Cu2MnCr3S8 (space group No. 53) was studied in r2SCAN, where its mean Bader basin volume (Cu) equals 13.4 Å³, its mean Bader basin volume (Mn) equals 9.3 Å³, its mean Bader basin volume (Cr) equals 9.5 Å³ and its mean Bader basin volume (S) equals 21.7 Å³. Cs8AuCl3 (space group C2/m) was studied in r²SCAN+rVV10, where its mean Bader charge (Cs) equals 0.56 e, its mean Bader charge (Au) equals -1.00 e and its mean Bader charge (Cl) equals -0.89 e. Within r²SCAN with spin–orbit coupling, CaHgGa2Cl8 (space group R-3) is found to have a valence spin splitting of 0.00 meV, a valence spin splitting coefficient α of 0.00 eV Å, a conduction spin splitting of 0.00 meV and a conduction spin splitting coefficient α of 0.00 eV Å. C24H24O2S6 (space group No. 2) was studied in r²SCAN+rVV10, where its distance to the next valence band equals 0.86 eV.